r2SCAN gives Ca6N3HBr2 (space group P-3m1) a shear modulus of 40 GPa and a modulus of elasticity in tension of 98 GPa. r2SCAN predicts that zirconium sulfocarbide MAX phase (space group P6_3/mmc) has a magnetization M of 0.0 μ_B/atom.